Computed values

According to r2SCAN+rVV10, hydroxylated m-HfO2(001) (7.6 bridging OH/nm²) after adsorption of 7.6 HF/nm² (surface area of 1.05 nm² per cell) (remark: a rebuilt layer, which a real surface needn't reach) has a mean Bader charge before modification of surface Hf bonded to 1 F of the added atoms of 2.71 e, a mean Bader charge of surface Hf bonded to 1 added F, after modification of 2.77 e, a pre-modification average Hf–O back-bond distance (bonds that remain unbroken) at surface Hf sites that bind 1 added F of 2.140 Å and a final mean length of surviving Hf–O back bonds at surface Hf coordinated by 1 added F of 2.168 Å.